CsNpBr<sub>6</sub> (C2/c, monoclinic)
functional: r2SCAN+rVV10 shifted to the HSE06 gap
n<sub>b</sub>(589 nm): 2.28
n (λ = 589 nm, E at 45° to a): 2.31
n(589 nm) at 31° from c: 2.35

ScRu (Imma, orthorhombic)
functional: r²SCAN
average Sc Bader charge: 1.43 e
average Ru Bader charge: -1.43 e

MnSnO<sub>3</sub> (R-3c, rhombohedral), 119Sn Mössbauer spectrum
functional: r²SCAN
δ<sub>IS</sub> (Sn, rel. to CaSnO<sub>3</sub> or SnO<sub>2</sub>): 0.07 mm/s
ΔE<sub>Q</sub>(Sn): -0.07 mm/s
principal component of the electric field gradient at the tin site: 0.81 ×10²¹ V/m²
tin electric field gradient (EFG) asymmetry parameter: 0.00

TlAgTcBr<sub>6</sub> (P312, trigonal)
functional: r2SCAN+rVV10
V/N: 31.9 A^3/atom